First-principles data

Q: What does r²SCAN+rVV10 give for the reaction [C7H5O2]* + MoCl5 → Cl* + [C7H5O2]MoCl4* at a full inhibitor layer of benzoic acid (bound by PhCOOH + OH* → C7H5O2* + H2O; 4.5 per nm²) on amorphous Al2O3 film surface with an areal OH density of 7.2/nm² (1.11 nm² cell) (remark: not checked against measurements; from a constrained structure, not a true saddle; one patch of a glass that a learned potential made; the slab has a lower form)?
A: The apparent activation energy relative to the separated reactants is 3.35 eV and the activation barrier from the adsorbed state is 3.89 eV.

Task: estimate the r²SCAN+rVV10 result for GaCl3 adsorbed on a full inhibitor layer of (dimethylamino)trimethylsilane (bound by SiMe3(NMe2) + H* → SiC3H9* + C2H7N; 2.8 per nm²), less one molecule per cell, on amorphous SiO2 film surface with an areal OH density of 4.1/nm² (1.45 nm² cell) (remark: not checked against measurements; one patch of a glass that a learned potential made; the slab has a lower form).
Answer: adsorption energy of the intact molecule, negative when bound -1.09 eV

Q: What does transition-state theory on HSE06-D3(BJ)//r²SCAN+rVV10 give for the reaction O-[C3H9Si]* + Hf(NMe2)4 → O-Hf(NMe2)3* + [C3H9Si]NMe2 (Hf(NMe2)4 = tetrakis(dimethylamido)hafnium) at a full inhibitor layer of (dimethylamino)trimethylsilane (bound by SiMe3(NMe2) + H* → SiC3H9* + C2H7N; 2.8 per nm²), less one molecule per cell, on wurtzite ZnO(0001) surface hydroxylated with 5.6 OH/nm² at bridging sites (1.44 nm² cell, gas at 10 Pa) (remark: not checked against measurements; an unconfirmed saddle; the polar slab has an unscreened field; with estimated vibrations)?
A: The log10 of the rate constant from the adsorbed state in s⁻¹ at 250 °C is -2.3.

Task: estimate the optB88-vdW//r²SCAN+rVV10 result for the reaction C5H7N2* + H2O → IMe + OH* at a full inhibitor layer of 1,3-dimethylimidazol-2-ylidene (bound by IMe → C5H7N2* + ½ H2; 3.4 per nm²) on clean W(110) surface (1.48 nm² cell) (remark: r2SCAN+rVV10 missed its lab check on layers' densities and losses).
Answer: annealed-surface reaction energy, separated reactants to separated products 0.73 eV

Q: What does transition-state theory on r²SCAN+rVV10 give for the reaction O-H* + HfCl4 → O-HfCl3* + HCl at a full inhibitor layer of trimethoxy(propyl)silane (bound by Si(nPr)(OMe)3 + H* → SiC5H13O2* + CH4O; 2.0 per nm²), less one molecule per cell, on amorphous WO3 with 4.1 OH per nm² (a model of tungsten's native oxide) (1.46 nm² cell, gas at 10 Pa) (remark: not checked against measurements; an unconfirmed saddle; one patch of a glass that a learned potential made; other bonds change too; with estimated vibrations)?
A: The lg(k_rev/s⁻¹), T = 250 °C is 7.2.

Task: estimate the transition-state theory on HSE06-D3(BJ)//r²SCAN+rVV10 result for the reaction O-H* + HfCp(OMe)3 → O-Hf(C5H5)(OMe)2* + MeOH (HfCp(OMe)3 = (cyclopentadienyl)trimethoxohafnium) at a full inhibitor layer of (dimethylamino)trimethylsilane (bound by SiMe3(NMe2) + H* → SiC3H9* + C2H7N; 2.5 per nm²), less one molecule per cell, on amorphous HfO2 film surface with an areal OH density of 6.7/nm² (1.19 nm² cell, gas at 10 Pa) (remark: not checked against measurements; one patch of a glass that a learned potential made; with estimated vibrations).
Answer: Arrhenius activation energy Ea with the adsorbed state as initial state, T = 250 °C 0.83 eV, log10 of the rate constant from the adsorbed state in s⁻¹ at 250 °C 5.1 and log10 of the reaction probability per surface collision at 250 °C -2.8

Q: What does optB88-vdW//r²SCAN+rVV10 give for the reaction MoCl5 → MoCl4* + Cl* at a full inhibitor layer of butanethiol (bound by BuSH → C4H9S* + ½ H2; 5.0 per nm²), less one molecule per cell, on O-precovered Mo(110) (θ = 0.5 ML, threefold hollows, 2×1 structure) (1.82 nm² cell) (remark: not checked against measurements; an unconfirmed saddle; the reference layer relaxed to a lower form)?
A: The apparent activation energy relative to the separated reactants is -1.34 eV.

Task: estimate the HSE06-D3(BJ)//r²SCAN+rVV10 result for H2 adsorbed on hydroxylated monoclinic ZrO2(-111), with 4.5 bridging OH per nm², carrying the product of O-H* + Ru(EtCp)(NC4H4) → O-Ru(EtCp)* + pyrrole (1.33 nm² cell) (remark: not checked against measurements; the precursor's own reaction is doubtful).
Answer: adsorption energy of the intact molecule, negative when bound -0.20 eV

Task: estimate the transition-state theory on rev-vdW-DF2//r²SCAN+rVV10 result for the reaction HfCl4 → HfCl3* + Cl* at a full inhibitor layer of p-toluidine (bound by toluidine → C7H8N* + ½ H2; 1.9 per nm²) on clean Ru(0001) surface (1.57 nm² cell, gas at 10 Pa) (remark: not checked against measurements; an unconfirmed saddle; the inhibitors move aside, over an unknown barrier; the top may be a constrained point on the way into the layer; with estimated vibrations).
Answer: log10 of the rate constant from the adsorbed state in s⁻¹ at 250 °C 11.0, lg(k_rev/s⁻¹), T = 250 °C 8.8 and log10 of the site-normalised forward rate (s⁻¹) at 250 °C, reverse step neglected 4.1

Q: What does transition-state theory on optB88-vdW//r²SCAN+rVV10 give for the reaction F* + MoCl5 → Cl* + MoFCl4 on TiN(111), with a full layer of F in the places of the next N (0.93 nm² cell, gas at 10 Pa) (remark: r2SCAN+rVV10 missed its lab check on sticking probabilities; an approximate top, which may be no true saddle; with estimated vibrations)?
A: The log10(r_net / s⁻¹) per site at 150 °C, competing reactions neglected is -6.7, the log10(r_net / s⁻¹) per site at 250 °C, competing reactions neglected is -5.7, the log10(r_net / s⁻¹) per site at 350 °C, competing reactions neglected is -4.9 and the log10(r_net / s⁻¹) per site at 450 °C, competing reactions neglected is -4.4.

Q: What does transition-state theory on r²SCAN+rVV10 give for trihydrido(trimethylamine)aluminium adsorbed on a full inhibitor layer of butanethiol (bound by BuSH → C4H9S* + ½ H2; 6.1 per nm²) on bare Cu(111) (1.48 nm² cell, gas at 10 Pa) (remark: not checked against measurements; with estimated vibrations)?
A: The log10 of the equilibrium fractional coverage by the intact molecule at 250 °C, ignoring reactions is -10.7.

Task: estimate the optB88-vdW//r²SCAN+rVV10 result for the reaction [C4H9S]* + HfCl4 → Cl* + [C4H9S]HfCl3 at a full inhibitor layer of butanethiol (bound by BuSH → C4H9S* + H*; 3.6 per nm²) on CoSi2(111) (bare, Si-Co-Si termination) (1.10 nm² cell) (remark: not checked against measurements; from a constrained structure, not a true saddle).
Answer: apparent activation energy relative to the separated reactants 0.13 eV and activation barrier from the adsorbed state 0.68 eV

Task: estimate the HSE06-D3(BJ)//r²SCAN+rVV10 result for the reaction Ru(CO)3(tmm·H)* + H2 → RuH(CO)3(tmm·H)* + H* (with that H on an atom that held the fragment) on amorphous MoO3 with 4.1 OH per nm² (a model of molybdenum's native oxide), carrying the product of O-H* + Ru(tmm)(CO)3 → O-Ru(CO)3(tmm·H)* (1.46 nm² cell) (remark: not checked against measurements; a lower path may exist; its electronic state is in doubt; one patch of a glass that a learned potential made; the path was followed in a higher electronic state).
Answer: activation barrier from the adsorbed state 1.85 eV and apparent activation energy relative to the separated reactants 1.63 eV

Q: What does transition-state theory on r²SCAN+rVV10 give for the reaction [C2H3O2]* + CoCp2 → C5H5* + [C2H3O2]Co(C5H5)* (CoCp2 = bis(cyclopentadienyl)cobalt) at a full inhibitor layer of acetic acid (bound by AcOH → C2H3O2* + ½ H2; 6.8 per nm²), less one molecule per cell, on clean Co(0001) surface (1.47 nm² cell, gas at 10 Pa) (remark: not checked against measurements; an unconfirmed saddle; its electronic state is in doubt; with estimated vibrations)?
A: The log10 of the prefactor of the reaction from the adsorbed state in s⁻¹ at 250 °C is 11.2 and the log10 of the rate constant from the adsorbed state in s⁻¹ at 250 °C is 1.4.

Task: estimate the transition-state theory on rev-vdW-DF2//r²SCAN+rVV10 result for the reaction C4H7O* → C3H7* + CO* at a full inhibitor layer of butanal (bound by butanal → C4H7O* + H*; 3.8 per nm²) on bare (001) face of TiSi2 in the C54 structure (Strukturbericht notation) (1.57 nm² cell) (remark: r2SCAN+rVV10 missed its lab check on layers' densities and losses; the product can fall back, so it assumes a further step that takes 1 s; the products may lie far above their lowest places; the slab has a lower form; with estimated vibrations).
Answer: log10(r_net / s⁻¹) per site at 150 °C, competing reactions neglected -13.8, log10(r_net / s⁻¹) per site at 250 °C, competing reactions neglected -11.2, log10(r_net / s⁻¹) per site at 350 °C, competing reactions neglected -9.4 and log10(r_net / s⁻¹) per site at 450 °C, competing reactions neglected -8.1

Task: estimate the HSE06-D3(BJ)//r²SCAN+rVV10 result for the reaction C4H10O3P* + H2 → BuPO3H2 + H* at a full inhibitor layer of butylphosphonic acid (bound by BuPO3H2 + H* → PC4H10O3* + H2; 5.1 per nm²) on H/Si(100)-(2×1) at one H per dimer atom (1.18 nm² cell) (remark: r2SCAN+rVV10 missed its lab check on layers' densities and losses; from a constrained structure, not a true saddle).
Answer: activation barrier from the adsorbed state 2.78 eV and apparent activation energy relative to the separated reactants 2.71 eV

Task: estimate the transition-state theory on HSE06-D3(BJ)//r²SCAN+rVV10 result for RuO4 adsorbed on Si0.5Ge0.5(100), with OH on each dimer's Si and H on its Ge, on alternate sides of the row (1.22 nm² cell, gas at 10 Pa) (remark: not checked against measurements; a lower, reacted state exists; an electron probably moves on adsorption; one random arrangement of the alloy).
Answer: log10 of the equilibrium fractional coverage by the intact molecule at 250 °C, ignoring reactions -5.7

Q: What does rev-vdW-DF2//r²SCAN+rVV10 give for the reaction Mo(PhEt)(PhEt·H)* + H2 → MoH(PhEt)* + PhEt·H2 on β-Si3N4(0001) with 6.0 OH and 6.0 NH per nm², carrying the product of O-H* + Mo(PhEt)2 → O-Mo(PhEt)(PhEt·H)* (1.50 nm² cell) (remark: not checked against measurements; a higher saddle may lie on the way; a lower path may exist; the reference surface relaxed to a lower form; the slab has a lower form; the surface rearranged as it relaxed)?
A: The activation barrier from the adsorbed state is 1.11 eV and the apparent activation energy relative to the separated reactants is 1.03 eV.

Task: estimate the transition-state theory on ωB97M-V//r²SCAN+rVV10 result for the reaction Ru(dmbd)(CO)3 → Ru(dmbd)(CO)2* + CO (Ru(dmbd)(CO)3 = tricarbonyl(2,3-dimethylbutadiene)ruthenium) on 4H-SiC(0001), with one H on each top Si atom (0.98 nm² cell, gas at 10 Pa) (remark: r2SCAN+rVV10 missed its lab check on sticking probabilities; on the hexagonally stacked one of this polytype's two terraces).
Answer: Arrhenius activation energy Ea with the adsorbed state as initial state, T = 250 °C 1.52 eV, log10 of the rate constant from the adsorbed state in s⁻¹ at 250 °C -1.0, lg(k_rev/s⁻¹), T = 250 °C 9.2 and log10 of the reaction probability per surface collision at 250 °C -14.4

Task: estimate the r²SCAN+rVV10 result for the reaction hexyne → C6H10* (in which its C bonds to the surface's N; hexyne = 3-hexyne) on bare cubic-phase TaN(100) with a distortion (1.54 nm² cell) (remark: not checked against measurements; a structure isn't fully relaxed; the ideal slab's distortion is peculiar to this cell).
Answer: reaction energy from the separated reactants to the adsorbed products, with the surface annealed -2.33 eV

Task: estimate the rev-vdW-DF2//r²SCAN+rVV10 result for the reaction [C4H9S]* + HfCl4 → Cl* + [C4H9S]HfCl3 at a full inhibitor layer of butanethiol (bound by BuSH → C4H9S* + ½ H2; 6.5 per nm²) on bare NiAl(110) surface (0.92 nm² cell) (remark: not checked against measurements; a higher saddle may lie on the way; an inhibitor lifts off the surface, over an unknown barrier; an unconfirmed saddle).
Answer: apparent activation energy relative to the separated reactants 1.10 eV and activation barrier from the adsorbed state 1.40 eV